Calculated properties

monoclinic Sc6Te3S2 (C2)
functional: DFT (r2SCAN)
remark: doubtful: the cell and its end members may not have kept one structure
enthalpy of mixing ΔH_mix from the C2/m end members Sc6S5 and Sc6Te5: 34.71 meV per atom